Calculated properties

crystal; case; functional; remark; result
Ir(C2H4)2Cp adsorbed on Si-terminated IrSi(011) (axes b < a < c); -; r²SCAN+rVV10//rev-vdW-DF2; the same calculation in rev-vdW-DF2 missed its lab check; formation energy (against Ir(C2H4)2Cp(g)) -2.23 eV
vacant In site near the boundary between Al₂O₃ and In₀.₅Ga₀.₅As(110); 2.6 Å into the In0.5Ga0.5As from interface 2, the lower (110) face of In0.5Ga0.5As against Al2O3, at a site bonded to 4 As, Fermi level at the VBM of In0.5Ga0.5As, against tetragonal In; HISS; "one site in one model; includes a wider rearrangement of the stack; the defect moves or rebonds away from this site; a charge may be bound only by the small cell; an unsure charge correction; a hybrid's energy for a metal is a doubtful reference; not checked against measurements"; formation energy (charge -3) 3.58 eV
Ru(EtCp) adsorbed on Ru(10-15) precovered with 11.8 O per nm²; 1.35 nm² cell; optB88-vdW//rev-vdW-DF2; "the same calculation in rev-vdW-DF2 missed its lab check on clean surfaces; the search may have missed a lower arrangement of the layer"; formation energy (against Ru(s), CH4(g) and H2(g)) 5.75 eV
SiH₂Cl adsorbed on Si-terminated Mo₃Si(110) precovered with 17.7 F per nm²; in-plane cell area 1.35 nm²; r²SCAN+rVV10//rev-vdW-DF2; "the same calculation in rev-vdW-DF2 missed its lab check on clean surfaces; the surface itself rearranges"; "formation energy (against SiH4(g), HCl(g) and H2(g)) 0.68 eV; change in adsorption energy from the clean surface (positive if weaker) 2.70 eV"
interstitial O near the interface of Hf0.5Zr0.5O2/SiO2 on Si(001); 0.1 Å into the Si from interface 4, the lower (001) face of Si against SiO2, bonded to 2 Si at charge 0, bonded to 2 Si at charge -2, Fermi level at the VBM of Si, against O2 molecules; HISS; "one site in one model; the defect moves or rebonds away from this site; not converged with the cell's size; not checked against measurements"; formation energy (charge -1) -2.06 eV
CH2NH2 adsorbed on Pt(111); -; r²SCAN+rVV10//rev-vdW-DF2; the same calculation in rev-vdW-DF2 missed its lab check; formation energy (against CH4(g), NH3(g) and H2(g)) -0.10 eV
V_O in a-In-Sn-Zn-O (In:Sn:Zn = 3:1:2); average over sites, Fermi energy at the conduction band bottom, with respect to ½O₂; HSE06 (relaxed in HSE06); "a learned potential made the glass; not checked against measurements; some of its traps are shallow in r2SCAN, and may ionise in a larger cell; at some sites another trap is over 1 eV lower"; formation energy (charge 0) 3.15 eV
CH₃NC(CH₃)N adsorbate on NiAl(100), Al-terminated; -; RPBE//rev-vdW-DF2; the same calculation in rev-vdW-DF2 missed its lab check; formation energy (against CH4(g), NH3(g) and H2(g)) 2.48 eV
CH3CCHC(CH2)O adsorbed on Al/Cu-terminated η2-CuAl(001) (axes b < c < a); -; optB88-vdW//rev-vdW-DF2; the same calculation in rev-vdW-DF2 missed its lab check; formation energy (against CH4(g), H2O(g) and H2(g)) 3.59 eV
Ge vacancy near the SiO₂/Si₀.₅Ge₀.₅(001) interface (Si₀.₅Ge₀.₅ strained to Si); 2.0 Å inside the Si₀.₅Ge₀.₅ at interface 2, a site bonded to 1 Ge and 3 Si, Fermi level at Si₀.₅Ge₀.₅ VBM, with Ge as reservoir; r2SCAN; "one site in one model; the defect moves or rebonds away from this site; not converged with the cell's size; not checked against measurements"; formation energy (charge +1) 3.19 eV
interstitial H near the interface of SiO2 on relaxed Si0.75Ge0.25(001); 8.6 Å into the Si0.75Ge0.25 from interface 1, bonded to 2 Si at charge +1, bonded to 1 Si at charge -1, Fermi level at the VBM of Si0.75Ge0.25, against H2 molecules; HISS; "one site in one model; not checked against measurements"; "formation energy (charge +1) 0.85 eV; formation energy (charge 0) 1.83 eV"
interstitial H near the interface of SiO₂ on the polar faces of GaN; 1.8 Å into amorphous SiO₂ from interface 1 (Ga face, (0001), of GaN against SiO₂), bonded to 1 O at charge +1 and to 1 Si at charge -1, EF at the GaN VBM, vs. H₂ molecules; HISS; "one site in one model; includes a wider rearrangement of the stack; not checked against measurements"; formation energy (charge -1) 3.61 eV
O interstitial in low-density amorphous InGaZnO₄ (5.53 g/cm³); at a site where it rests at charge 0 as a peroxide ion, with O bonded to Zn at 1.98 Å, In at 2.17 Å, and O bonded to Ga at 1.99 Å, Zn at 2.05 Å, In at 2.57 Å, Fermi level at the conduction band minimum, against ½O2; HSE06; "a learned potential made the glass; not checked against measurements, and a related check on crystals missed; one site in one model"; formation energy (charge -2) -0.86 eV
O_i in a-In-Ga-Zn-O (In:Ga:Zn = 3:2:1); at a site where it rests at charge 0 as a peroxide ion, with O bonded to Ga at 1.89 Å, Ga at 2.06 Å, and O bonded to Ga at 2.08 Å, In at 2.15 Å, In at 2.34 Å, Fermi level at the conduction band minimum, against ½O2; HISS; "a learned potential made the glass; not checked against measurements, and a related check on crystals missed; one site in one model"; formation energy (charge -2) -1.82 eV
CH₃CH(CH₃)C(CH₃)CH₃ on Al/Ru-terminated RuAl(110); -; RPBE//rev-vdW-DF2; "the same calculation in rev-vdW-DF2 missed its lab check; some starts fell apart, so it may be short-lived"; formation energy (against CH4(g) and H2(g)) 5.60 eV
Al(C2H5)Cp adsorbed on Al/Cu-terminated θ-CuAl2(101); -; optB88-vdW//rev-vdW-DF2; the same calculation in rev-vdW-DF2 missed its lab check; formation energy (against Al(s), CH4(g) and H2(g)) 5.99 eV
NH2 adsorbed on Si-terminated tetragonal WSi2(112) precovered with 7.2 N per nm²; 1.24 nm² cell; r²SCAN+rVV10//rev-vdW-DF2; "the same calculation in rev-vdW-DF2 missed its lab check on clean surfaces; the surface itself rearranges"; "formation energy (against NH3(g) and H2(g)) -1.29 eV; change in adsorption energy from the clean surface (positive if weaker) -0.11 eV"
vacant O site near the boundary between Al₂SiO₅ and GaN(0001); 3.3 Å into the amorphous Al2SiO5 from interface 2, the N face, (000-1), of GaN against Al2SiO5, at a site bonded to 1 Al + 1 Si, Fermi level at the VBM of GaN, against O2 molecules; HISS; "one site in one model; a nearby site is lower; a lower state of another sort isn't counted; includes a wider rearrangement of the stack; a lower structure may be missing; not checked against measurements"; formation energy (charge +2) -0.01 eV
Si on Al's site near the interface of amorphous Al2O3 on amorphous InGaZnO4; 0.9 Å into the amorphous Al2O3 from interface 1, at a site bonded to 4 O, Fermi level at the VBM of amorphous InGaZnO4, against Si and fcc Al; HISS; "one site in one model; a hybrid's energy for a metal is a doubtful reference; not checked against measurements"; formation energy (charge +1) -1.96 eV
HCO adsorbed on Rh(211) precovered with 9.4 CO per nm²; 1.07 nm² cell; optB88-vdW//rev-vdW-DF2; the same calculation in rev-vdW-DF2 missed its lab check on clean surfaces; "formation energy (against CH4(g), H2O(g) and H2(g)) 1.70 eV; change in adsorption energy from the clean surface (positive if weaker) 0.64 eV"
Zn on Al's site near the interface of amorphous Al2O3 on amorphous In3GaZn2O8; 2.3 Å into the amorphous Al2O3 from interface 2, at a site bonded to 4 O, Fermi level at the VBM of amorphous In3GaZn2O8, against hcp Zn and fcc Al; HSE06; "one site in one model; a hybrid's energy for a metal is a doubtful reference; not checked against measurements"; "formation energy (charge 0) 6.06 eV; formation energy (charge -1) 6.69 eV"
Al(CH₃)₂ on the Al/Rh-terminated (110) surface of RhAl at an initial Cl coverage of 5.9 atoms nm⁻²; in-plane cell area 1.01 nm²; rev-vdW-DF2; this method missed its lab check on clean surfaces; "formation energy (against Al(s), CH4(g) and H2(g)) -0.20 eV; change in adsorption energy from the clean surface (positive if weaker) -0.08 eV"
CHN(CH)CH₂CH₂N on Co/Si-terminated CoSi₂(110); -; optB88-vdW//rev-vdW-DF2; the same calculation in rev-vdW-DF2 missed its lab check; formation energy (against CH4(g), NH3(g) and H2(g)) 3.78 eV
interstitial O in amorphous In-Ga oxide (In:Ga = 3:1); at a site where it rests at charge 0 as a peroxide ion, with O bonded to In at 2.11 Å, In at 2.13 Å, and O bonded to In at 2.12 Å, Ga at 2.14 Å, Fermi level at the conduction band minimum, against ½O2; DD-PBE0; "a learned potential made the glass; not checked against measurements, and a related check on crystals missed; one site in one model; includes a lasting rearrangement of the glass"; formation energy (charge -2) -1.17 eV